First-principles data

1. InGaSeTe in P4/mmm: DFT (r2SCAN) ΔHf -0.34 eV/atom
2. GaAlBN3 in Cm, at 4 GPa: r2SCAN+D3(BJ) hole conductivity effective mass (directional harmonic mean) 0.858 m_e
3. VAsCl in Amm2, -4.5% biaxial strain in the (100) plane: vdW-DF magnetization M 0.02 μB/atom
4. GeSiN2O in Cm, +3% biaxial strain in the (001) plane, other dimensions held: BLYP calculated Eg^dir 2.908 eV
5. Cd₂Sn₂Se₃S in I4/mmm, at a pressure of 1 GPa: PW91 near-Fermi-level density of states (DOS, window half-width ≈ 0.2 eV) 0.190 states/eV per atom
6. BaSrAl₇Ge in P4mm, (001) biaxial strain, ε = +3%: DFT (PBE) mean atomic volume 23.9 Å³ per atom
7. copper(II) telluride (CuTe) in F4̄3m: PET-MAD-S 1.6 (machine-learned potential) bulk elastic modulus 64 GPa
8. Ge₃Si₁₃ in Cm: AM05 hole conductivity effective mass (directional harmonic mean) 0.174 m_e